Calculated properties

compound, symmetry, case, functional, result
Lu2In2GaN5, R-3m, -, r2SCAN+D3(BJ), frequency of the lowest Γ-point optical mode (negative values denote imaginary frequencies) 56.68 cm⁻¹; direction-averaged optical dielectric constant 8.193; isotropically averaged refractive index n(λ → ∞) 2.862
L12 PtPd3, Pm-3m, -3% biaxial strain in the (001) plane, PET-OMat-S (machine-learned potential), frequency of the lowest Γ-point optical mode (negative values denote imaginary frequencies) 118.0 cm⁻¹
HgB2C8As8, P-3m1, -, HSE06+D3(BJ), frequency of the lowest Γ-point optical mode (negative values denote imaginary frequencies) -36.40 cm⁻¹
orthorhombic ordered Cd0.5Zn0.5Te, "Pmm2, #25", -1% equibiaxial strain in (001), HSE, frequency of the lowest Γ-point optical mode (negative values denote imaginary frequencies) 28.99 cm⁻¹
CrSi2-type tantalum digermanide, -, at 15 GPa, HSE, frequency of the lowest Γ-point optical mode (negative values denote imaginary frequencies) 75.13 cm⁻¹
monoclinic Ga2B2AsBi3, "C2, #5", -, GGA-PBEsol, frequency of the lowest Γ-point optical mode (negative values denote imaginary frequencies) 48.68 cm⁻¹
tetragonal AuNa5O2Te, "P4/mmm, #123", -, PET-OMAD-S (machine-learned potential), frequency of the lowest Γ-point optical mode (negative values denote imaginary frequencies) 67.65 cm⁻¹; average κ_L at 300 K 2.064 W/mK; lattice thermal conductivity perpendicular to the c axis at 300 K 2.097 W/mK; κ_L along the c axis at 300 K 1.997 W/mK; average lattice thermal conductivity of the isotopically pure crystal at 300 K 2.069 W/mK
tetragonal InRbTe2, "I4/mcm, #140", -, r²SCAN, frequency of the lowest Γ-point optical mode (negative values denote imaginary frequencies) 48.47 cm⁻¹; average κ_L at 300 K 1.160 W/mK; lattice thermal conductivity perpendicular to the c axis at 300 K 0.688 W/mK; κ_L along the c axis at 300 K 2.103 W/mK; average lattice thermal conductivity of the isotopically pure crystal at 300 K 1.167 W/mK